| Crystal | Case | Method | Remark | Result |
|---|---|---|---|---|
| the reaction RhCl(CO)2* + Zn* → Rh(CO)2* + ZnCl* on Rh(111) | - | harmonic transition-state theory on r2SCAN+rVV10//rev-vdW-DF2 | the same calculation in rev-vdW-DF2 missed its lab check on barriers; close to its periodic image, so may depend on the cell's size; a lower path, on which other bonds change too, may exist; the slab's lower magnetic state isn't used | log10 of the forward reaction rate per site in s⁻¹ at unit coverages and 200 °C 7.7; log10 of the forward reaction rate per site in s⁻¹ at unit coverages and 300 °C 8.7; log10 of the forward reaction rate per site in s⁻¹ at unit coverages and 400 °C 9.4; lg(k_rev/s⁻¹) at 300 °C, site-normalised, unit coverages 7.7 |
| decomposition of surface-bound MoCl2 to surface-bound MoCl and chlorine adatom on Mo(111) | - | harmonic transition-state theory on optB88-vdW//rev-vdW-DF2 | the same calculation in rev-vdW-DF2 missed its lab check on barriers | log10 of the rate constant of the forward reaction in s⁻¹ at 200 °C 10.2; log10 of the rate constant of the forward reaction in s⁻¹ at 300 °C 10.6; log10 of the rate constant of the forward reaction in s⁻¹ at 400 °C 10.9; lg(k_rev/s⁻¹) at 300 °C, site-normalised, unit coverages 9.8 |
| the reaction Ru(CO)2* → Ru(CO)* + CO* on Ru/Si-terminated CsCl-type RuSi(110) | - | harmonic transition-state theory on optB88-vdW//rev-vdW-DF2 | the same calculation in rev-vdW-DF2 missed its lab check on barriers | log10 of the rate constant of the forward reaction in s⁻¹ at 200 °C 5.5; log10 of the rate constant of the forward reaction in s⁻¹ at 300 °C 6.8; log10 of the rate constant of the forward reaction in s⁻¹ at 400 °C 7.7; lg(k_rev/s⁻¹) at 300 °C, site-normalised, unit coverages 10.0 |
| RuO4* dissociation to RuO3* + O* on CO/Ru(0001) with 7.9 CO species/nm² | lateral cell area: 1.02 nm² | harmonic transition-state theory on r2SCAN+rVV10//rev-vdW-DF2 | the same calculation in rev-vdW-DF2 missed its lab check on clean surfaces' barriers; a bond is so stretched that an adsorbate may be little more than its pieces; an adsorbed state may be short-lived; it may split as it lands; a ligand has nearly left the adsorbed molecule | log10 of the rate constant of the forward reaction in s⁻¹ at 200 °C 12.7; log10 of the rate constant of the forward reaction in s⁻¹ at 300 °C 12.7; log10 of the rate constant of the forward reaction in s⁻¹ at 400 °C 12.7 |
| AlHBr2* → AlBr2* + H* on the Al-terminated Al3Ti(110) surface | - | harmonic transition-state theory on RPBE//rev-vdW-DF2 | - | log10 of the rate constant of the forward reaction in s⁻¹ at 200 °C 9.8; log10 of the rate constant of the forward reaction in s⁻¹ at 300 °C 10.4; log10 of the rate constant of the forward reaction in s⁻¹ at 400 °C 10.9; lg(k_rev/s⁻¹) at 300 °C, site-normalised, unit coverages 10.7; log10 of the reaction probability per incident gas molecule at 300 °C 0.0 |
| the reaction TiI4* → TiI3* + I* on Si-terminated C54-TiSi2(111) precovered with 10.3 Cl per nm² | 1.36 nm² cell | harmonic transition-state theory on RPBE//rev-vdW-DF2 | the surface itself rearranges; the layer rearranges into a lower form than its reference; it may split as it lands; the layer has a lower arrangement that the search missed; counts from the reactant's rearranged layer; the top may be too high, as its layer is in a higher form than the reactant's; may include a further rebuilding of the surface; may be too fast, as any rise to the separated fragments isn't counted; the reactant is unbound in this method, so this means little | log10 of the rate constant of the forward reaction in s⁻¹ at 200 °C -7.1; log10 of the rate constant of the forward reaction in s⁻¹ at 300 °C -3.7; log10 of the rate constant of the forward reaction in s⁻¹ at 400 °C -1.4 |
| IrCl(CO)3* + H* → Ir(CO)3* + HCl* on Ir(111) | - | harmonic transition-state theory on r2SCAN+rVV10//rev-vdW-DF2 | the same calculation in rev-vdW-DF2 missed its lab check on barriers | log10 of the forward reaction rate per site in s⁻¹ at unit coverages and 200 °C 0.2; log10 of the forward reaction rate per site in s⁻¹ at unit coverages and 300 °C 2.6; log10 of the forward reaction rate per site in s⁻¹ at unit coverages and 400 °C 4.2; lg(k_rev/s⁻¹) at 300 °C, site-normalised, unit coverages 11.2 |
| O–P bond scission of PO* to O* + P* over the Co/Si termination of CoSi(100) | - | harmonic transition-state theory on r2SCAN+rVV10//rev-vdW-DF2 | the same calculation in rev-vdW-DF2 missed its lab check on barriers; the energy of spin polarization is rev-vdW-DF2's; the slab's lower magnetic state isn't used | log10 of the rate constant of the forward reaction in s⁻¹ at 200 °C 9.8; log10 of the rate constant of the forward reaction in s⁻¹ at 300 °C 10.4; log10 of the rate constant of the forward reaction in s⁻¹ at 400 °C 10.8; lg(k_rev/s⁻¹) at 300 °C, site-normalised, unit coverages 8.4 |
| *CH2CC → *CHCC + *H on theta-CuAl2(001) (Al-terminated) | - | harmonic transition-state theory on r2SCAN+rVV10//rev-vdW-DF2 | the same calculation in rev-vdW-DF2 missed its lab check on barriers; the surface itself rearranges | log10 of the rate constant of the forward reaction in s⁻¹ at 200 °C -1.5; log10 of the rate constant of the forward reaction in s⁻¹ at 300 °C 1.2; log10 of the rate constant of the forward reaction in s⁻¹ at 400 °C 3.1; lg(k_rev/s⁻¹) at 300 °C, site-normalised, unit coverages 5.0 |
| Al(CH3O)Cl* → AlCl* + CH3O* on Al-terminated Al3Ta(110) | - | harmonic transition-state theory on rev-vdW-DF2 | this method missed its lab check on barriers; the saddle has no imaginary mode on a rigid slab | log10 of the rate constant of the forward reaction in s⁻¹ at 200 °C 4.6; log10 of the rate constant of the forward reaction in s⁻¹ at 300 °C 6.0; log10 of the rate constant of the forward reaction in s⁻¹ at 400 °C 7.0; lg(k_rev/s⁻¹) at 300 °C, site-normalised, unit coverages 12.2 |
| decomposition SiHCl* → SiCl* + H* over Si-terminated IrSi(011), indexed with b < a < c | - | harmonic transition-state theory on RPBE//rev-vdW-DF2 | the saddle has no imaginary mode on a rigid slab | log10 of the rate constant of the forward reaction in s⁻¹ at 200 °C 10.0; log10 of the rate constant of the forward reaction in s⁻¹ at 300 °C 10.5; log10 of the rate constant of the forward reaction in s⁻¹ at 400 °C 10.9; lg(k_rev/s⁻¹) at 300 °C, site-normalised, unit coverages 9.7 |
| reaction cyclo[CH2CH2CHCHCH]* → CpH* + H* on Si-terminated tetragonal MoSi2(112) | - | harmonic transition-state theory on RPBE//rev-vdW-DF2 | the surface itself rearranges | log10 of the rate constant of the forward reaction in s⁻¹ at 200 °C 6.3; log10 of the rate constant of the forward reaction in s⁻¹ at 300 °C 7.8; log10 of the rate constant of the forward reaction in s⁻¹ at 400 °C 8.8 |
| Al(CH3CH(CH2)CH3)3* + ScBr3* → Al(CH3CH(CH2)CH3)3Br* + ScBr2* on the Al/Sc-terminated Al3Sc(111) surface | - | harmonic transition-state theory on r2SCAN+rVV10//rev-vdW-DF2 | the same calculation in rev-vdW-DF2 missed its lab check on barriers; no saddle was found on the path | log10 of the forward reaction rate per site in s⁻¹ at unit coverages and 200 °C 0.1; log10 of the forward reaction rate per site in s⁻¹ at unit coverages and 300 °C 2.6; log10 of the forward reaction rate per site in s⁻¹ at unit coverages and 400 °C 4.4; lg(k_rev/s⁻¹) at 300 °C, site-normalised, unit coverages 11.8 |
| the reaction CH3C(O)NC* → CH3CO* + CN* on Cu(111) | - | harmonic transition-state theory on r2SCAN+rVV10//rev-vdW-DF2 | the same calculation in rev-vdW-DF2 missed its lab check on barriers | log10 of the rate constant of the forward reaction in s⁻¹ at 200 °C 0.9; log10 of the rate constant of the forward reaction in s⁻¹ at 300 °C 3.0; log10 of the rate constant of the forward reaction in s⁻¹ at 400 °C 4.5; lg(k_rev/s⁻¹) at 300 °C, site-normalised, unit coverages 4.3 |
| dissociation of SiI2OC(CH3)(CHC(CH3)(O))* into acac* and SiI2* on Si-terminated NiSi2(111) | acac: acetylacetonate | harmonic transition-state theory on optB88-vdW//rev-vdW-DF2 | the same calculation in rev-vdW-DF2 missed its lab check on barriers; a reactant or product has no intact minimum; further bonds break past the saddle | log10 of the rate constant of the forward reaction in s⁻¹ at 200 °C -0.6; log10 of the rate constant of the forward reaction in s⁻¹ at 300 °C 2.1; log10 of the rate constant of the forward reaction in s⁻¹ at 400 °C 3.9 |
| dissociation of adsorbed NHCHCHN into adsorbed NCHCHN and H on the Al/Ni-terminated NiAl(110) surface | - | harmonic transition-state theory on optB88-vdW//rev-vdW-DF2 | the same calculation in rev-vdW-DF2 missed its lab check on barriers | log10 of the rate constant of the forward reaction in s⁻¹ at 200 °C 2.9; log10 of the rate constant of the forward reaction in s⁻¹ at 300 °C 4.6; log10 of the rate constant of the forward reaction in s⁻¹ at 400 °C 5.9; lg(k_rev/s⁻¹) at 300 °C, site-normalised, unit coverages 2.9 |